Calculated properties

Formula & Space group & Functional & Remark & Enthalpy of mixing ΔH$_{mix}$ from the Immm end members Ca$_2$MgS$_3$ and Ca$_2$MgTe$_3$ [meV/atom] \\
\hline
Ca$_2$MgTe$_2$S & Immm & PBEsol & doubtful: the cell and its end members may not have kept one structure & 42.69 \\